Calculated properties

| Crystal | Symmetry | Method | μ₀M_spin [T] |
|---|---|---|---|
| Fe6Ni5Ga | Immm | r2SCAN + SOC | 1.70 |
| HfTiMnFe | F-43m | r2SCAN + SOC | 0.52 |
| Mn2TiSi | Fm-3m | r2SCAN + SOC | 0.49 |
| Fr2KRuF6 | Fm-3m | r2SCAN + SOC | 0.06 |
| NbFe5 | F-43m | r2SCAN + SOC | 1.74 |
| EuHBr | P4/nmm | r2SCAN + SOC | 1.31 |
| Fe4Pd5Pt | P4/mmm | r2SCAN + SOC | 1.21 |
| Co25Ni4 | I-43m | r2SCAN + SOC | 1.78 |
| Y4Co2Zn3 | P2/m | r2SCAN + SOC | 0.09 |
| Mn2CoSi | I4/mmm | r2SCAN + SOC | 0.76 |
| HfFeNi4 | F-43m | r2SCAN + SOC | 0.66 |
| Zr2MnPd | P4/mmm | r2SCAN + SOC | 0.28 |